- In (space group #221): LDA electronic density of states near the Fermi level (within about 0.2 eV) 0.583 states/eV per atom, mean carrier speed at the Fermi energy 12.74 10⁵ m/s
- CaMn2SbBi (space group P3m1): RPBE (remark: doubtful) electronic density of states near the Fermi level (within about 0.2 eV) 0.325 states/eV per atom
- PdPtSn8 intermetallic (space group #21), +3% strain applied along the [100] axis: PBE (remark: doubtful) electronic density of states near the Fermi level (within about 0.2 eV) 0.435 states/eV per atom, E_strained − E_unstrained 5.447 meV per atom
- ordered Hf0.5Zr0.5N (space group #123): rSCAN electronic density of states near the Fermi level (within about 0.2 eV) 0.304 states/eV per atom, mean carrier speed at the Fermi energy 10.26 10⁵ m/s
- Zn2Sn2S3Se (space group Pm): rev-vdW-DF2 (remark: doubtful) electronic density of states near the Fermi level (within about 0.2 eV) 0.076 states/eV per atom
- AuCu2Sn intermetallic (space group #187): PBE electronic density of states near the Fermi level (within about 0.2 eV) 0.410 states/eV per atom, mean carrier speed at the Fermi energy 9.700 10⁵ m/s
- niobium tungsten silicide (NbWSi4) (space group #12), -3% equibiaxial strain in (001): AM05 electronic density of states near the Fermi level (within about 0.2 eV) 0.268 states/eV per atom
- BaTaO3 (space group Pm-3m): PBEsol electronic density of states near the Fermi level (within about 0.2 eV) 0.226 states/eV per atom, G_H 95.45 GPa, Young's modulus (Voigt–Reuss–Hill average) 246.6 GPa, stiffness matrix element C11 382.3 GPa, stiffness matrix element C12 104.9 GPa, stiffness matrix element C44 74.02 GPa